DFT results

DFT-HSE06 predicts that the complex formed by a N-on-O substitution and a N-on-O substitution in monoclinic hafnium(IV) oxide (defect charge +1, S = 1/2, O positions (3 × Hf, d_avg = 2.08 Å) and (3 × Hf, d_avg = 2.08 Å), ~C1 point symmetry) has a combined contribution of all hafnium atoms to the net spin magnetisation of 0.07 electrons, a combined contribution of all nitrogen atoms to the net spin magnetisation of 0.85 electrons and a combined contribution of all oxygen atoms to the net spin magnetisation of 0.08 electrons.